First-principles data

| Formula | System | Theory | Remark | Result |
|---|---|---|---|---|
| bare RuAl(110) | O atom (bonded to C, and to Al of the surface) of intact adsorbed COS, coverage 1.00 per nm² | RPBE ΔSCF on r2SCAN+rVV10 geometries | its lab check passed, but had no case like this; at best metastable, as a reacted form is lower | BE(O 1s) relative to the Fermi edge with single-line experimental calibration 530.39 eV |
| CH₃CCH adsorbed on the Al/Ir termination of IrAl(110) | - | rev-vdW-DF2 | this method missed its lab check | adsorption energy E_ads (negative = bound) -2.69 eV; formation energy ΔEf with respect to gaseous CH₄ and H₂ 2.15 eV |
| gas-phase dissociation SnF4(OMe2) → SnF4 + Me2O | - | PBE0-D3(BJ)//ωB97X-D3(BJ) | not checked against measurements | bond dissociation energy (BDE) at 0 K 0.83 eV |
| monoclinic HfO2(001) between Ti3AlC(001) electrodes | C atom (bonded to 6 Ti at 2.04 to 2.16 Å; 4.0 Å from the defect's centre; 2.0 Å into the electrode from the electrode's outer plane) at a C vacancy (2.0 Å into the electrode from the electrode's outer plane) in a stack | DFT-r2SCAN | one small model of the interface; the stack's own moments are left out | Bader partial charge q of carbon (ground state) -2.29 e |
| isolated Mn⁰–Y⁰ atom pair | spin treatment: unrestricted, state: lowest found | scalar-relativistic r2SCAN | - | twice the total spin projection (2S_z) at 1.4 Å 0.00; twice the total spin projection (2S_z) at 1.5 Å 2; twice the total spin projection (2S_z) at 1.6 Å 2 |
| gaseous trifluoroacetylacetone (enol) (Htfac) | C atom (bonded to 3 F and C), isolated molecular species | RPBE ΔSCF on r2SCAN+rVV10 geometries | - | C 1s binding energy (referenced to the vacuum level, calibrated to one measured line) 297.83 eV; C 1s binding energy shift relative to C bonded to 4 H in gas-phase CH₄ 6.99 eV |
| CH₃CH₂CH₃ adsorbed on the Al/Rh termination of RhAl(110) | - | detailed balance with unit sticking on optB88-vdW//rev-vdW-DF2 | the same calculation in rev-vdW-DF2 missed its lab check on binding energies | log₁₀ of the desorption rate coefficient in s⁻¹ at 200 °C 11.0; log₁₀ of the desorption rate coefficient in s⁻¹ at 300 °C 11.6; log₁₀ of the desorption rate coefficient in s⁻¹ at 400 °C 12.1 |
| gaseous CI4 | name: tetraiodomethane | binary-encounter-Bethe (BEB) theory on Hartree-Fock orbitals with an ωB97M-V threshold | not checked against measurements | maximum total electron ionization cross section σ_max 22.7 Å²; E(σ_max) for electron-impact ionization 54 eV |
| W(110) with adsorbed H₂S and no other surface species or termination layer | coverage 0.88 per nm², reacted: split into S (on W) and 2 × H (on W), 2 S-H bonds opened | vdW-DF2 | the same calculation in r2SCAN+rVV10 missed its lab check; other products may be lower | energy change on reactive adsorption of the gas-phase molecule (negative if exothermic) -3.68 eV |
| an isolated pair of neutral Si and Mo atoms | lowest electronic state found, head-on collision, by centre-of-mass energy | scalar-relativistic CCSD(T) | not checked against measurements; less sure, as one determinant describes the pair poorly | classical turning point at 30 eV 1.276 angstrom |
| 4H-SiC (space group P6₃mc) with 0.781% of the Si atoms replaced by B (3.8×10²⁰ cm⁻³) | ordered array of neutral impurities on hexagonal (h) sites, 4 nearest-neighbor C, pure host's r2SCAN lattice, local symmetry 3m, spin-orbit coupling neglected | TASK on r2SCAN geometries | not checked against measurements; another form is close in energy, and other methods may prefer it | zone-folding-corrected Fermi velocity ratio vF(doped)/vF(undoped band) 1.02; fraction of spectral weight remaining in the unfolded band at the Fermi surface (FS) 73 %; B-derived fraction of the band at the Fermi level EF 1.3 %; projection of the pristine host band onto the atom the dopant replaces, at the Fermi surface 0.2 % |
| an O vacancy with added 2 H near the interface of amorphous SiO2 on amorphous InGaZnO4 (model 2) | 1.7 Å into the amorphous SiO2 from interface 1 | DFT-r2SCAN | one site in one model; a metastable level in HSE06; the passivant doesn't stay bonded at the defect; includes a wider rearrangement of the stack; its depth differs with its charge; the same calculation in HSE06 missed its lab check | ε(+2/0) − E_VBM, a-InGaZnO₄ 1.20 eV |
| reaction HfF(NH₃)(g) + e⁻ → HfF⁻(g) + NH₃(g) | - | r2SCAN-D4//ωB97X-D3(BJ) | not checked against measurements | Eth (thermochemical, 0 K) 0.70 eV |
| the aqueous cleavage of the Ti-N bond of Ti(NH2)3-NHTi(NH2)3 (a cluster model of a nitrogen-rich nitride of Ti) by acid hydrolysis with H3O⁺ | 3 further explicit waters, etchant at 1 mol/L, hydrolysis | PBE0-D3(BJ)/SMD//B3LYP-D4 | this method missed its lab check; the change with temperature is unreliable; the metal has fewer neighbors than in many solids, so may react far more easily than its film; the metal may hold too few waters; ωB97M-V's barriers on metals are below measured ones; forms with a further bridge, which can be much lower, were left out | log₁₀(k_TST/s⁻¹) per bond (80 °C, [etchant] = 1 M) 6.4; log₁₀(k_TST/s⁻¹) per bond (160 °C, [etchant] = 1 M) 7.6 |
| anatase TiO2 with 1 Si for Ti in 8 formula units | (001) film at +2% biaxial strain, space group P-42m, the ideal anatase cell's axes a ≤ b | PBEsol on r2SCAN+rVV10 geometries | not checked against measurements | average Born effective charge of Ti along the a axis 6.21 e; mean Born charge of titanium in the b direction 6.21 e; mean titanium Born dynamical charge along c 5.71 e; average Born effective charge of Si along the a axis 4.93 e; mean Born charge of silicon in the b direction 4.93 e; mean silicon Born dynamical charge along c 4.33 e |
| vacancy-compensated Be-doped wurtzite GaN (Be on 12.5% of cation sites, vacancies on 4.17% of N sites) | cell and ions relaxed to zero stress, single Ga₄₂Be₆N₄₆ SQS cell | DFT-HSE06 | not checked against measurements | longitudinal bulk acoustic wave velocity along the c axis, open circuit 8.13 km/s |